First-principles data

## HfTiZnN (space group Cmcm), neutral Zn vacancy
r²SCAN results
change of the net moment by a vacancy: 0.00 μB

## MgHf$_2$Pt$_2$ (space group P4/mbm), (310)-oriented surface
r²SCAN results
work function: 4.2 eV

## Sr$_2$Al$_2$SiO$_7$ (space group P2$_1$)
r²SCAN results
bulk modulus: 106 GPa

## Bi2TeSe2 (space group R3m)
optB86b-vdW results
net magnetic moment: 0.0 μB/atom

## Sr$_2$Al$_6$O$_{11}$ (space group Pnnm), point defect Li$_{\mathrm{i}}$
the study of a defect (r2SCAN, against HSE06's band edges) results
defect's formation energy in mid-gap, under the growth that favours it: -0.54 eV
interstitial's formation energy in mid-gap, from its element: -1.26 eV

## ThRu$_3$B$_2$ (space group P6/mmm), (11$\bar{2}$1)-oriented surface
r²SCAN results
remark: on (11−21), next to Ru and Th
barrier to splitting adsorbed H2O in r2SCAN: 0.26 eV
transition-state energy for splitting H2O in r2SCAN: -0.673 eV

## Aurivillius-phase calcium bismuth tantalate (space group Cmc2$_1$)
HSE06 results
calculated least direct gap: 4.30 eV
calculated band gap with spin-orbit coupling: 4.04 eV

## double perovskite calcium magnesium tungstate, (010)-oriented surface
r²SCAN results
surface energy: 1.2 J/m2

## K2Ge2O5 (space group C2/c)
DD-r2SCANH with spin-orbit coupling results
excess of the least direct gap over the band gap by DD-r2SCANH: 0.00 eV

## Na$_2$NbI$_6$ (space group P321)
r2SCAN+rVV10 results
net magnetic moment: 0.1 μB/atom

## lanthanum cobaltite (LaCoO$_3$) (space group C2/c), (1$\bar{2}$0)-oriented surface
r²SCAN results
surface energy: 1.2 J/m2

## LaPt$_4$Ga$_6$ (space group P$\bar{6}$m2), (30$\bar{3}$1)-oriented surface
r2SCAN+rVV10 results
surface energy: 1.4 J/m2

## MnPd (space group P4/mmm)
OFR2 results
largest atomic moment: 3.83 μB
magnetisation: 0.00 T
size of the spin polarisation at Fermi level: 0.00 %
lead of parallel spins over the best other order: -243 meV per magnetic atom
experiment: MnPd (CuAuI type, P4/mmm): ordered moment = 4.4 μB (for Mn, 298 K, neutron diffraction)

## Ca$_3$Cd$_4$Sn$_4$ (space group Immm)
r2SCAN+rVV10 results
density: 6.03 g/cm³
energy above competing phases: 42 meV/atom
cohesive energy: 2.81 eV/atom
states at Fermi level: 0.25 per eV per atom

## orthorhombic bismuth chromite
r2SCAN+U+rVV10 results
net magnetic moment: 0.0 μB/atom
experiment: BiCrO3 (C2/c): saturation moment per atom = 0.01 μB (in a saturating field, approximate weak net moment of antiferromagnet, below 120 K)

## Ag$_2$CdS$_2$ (space group P2$_1$/c)
HSE06 results
calculated band gap: 1.0 eV

## Ag$_2$CdSiTe$_4$ (space group Pc)
HSE06 results
calculated band gap: 1.6 eV

## Hg$_8$Zn$_3$FeTe$_{12}$ (space group P1)
r2SCAN+rVV10 results
formation energy: -0.2 eV/atom

## Ti$_{12}$SnSb$_3$ (space group Pmmm), (212)-oriented surface
r²SCAN results
surface energy: 1.6 J/m2

## NaLaTiO4 (space group P4/nmm), start: r²SCAN
G₀W₀@r2SCAN results
least direct gap by G0W0 from r2SCAN: 4.95 eV
excess of the least direct gap over the band gap by G0W0 from r2SCAN: 0.12 eV

## CsCuSe$_4$ (space group P2$_1$2$_1$2$_1$), (014)-oriented surface
r2SCAN+rVV10 results
remark: may be polar
surface energy: 0.3 J/m2

## LuCoC$_2$ (space group Amm2)
r2SCAN+rVV10 results
density: 9.59 g/cm³
energy above competing phases: -56 meV/atom
cohesive energy: 6.65 eV/atom
states at Fermi level: 0.38 per eV per atom

## Hf4O (space group Cmce)
r2SCAN+rVV10 results
density: 13.42 g/cm³
energy above competing phases: 5 meV/atom
cohesive energy: 7.13 eV/atom
states at Fermi level: 0.43 per eV per atom

## CuCdAlS3 (space group C2221)
r²SCAN results
volume: 20 Å³/atom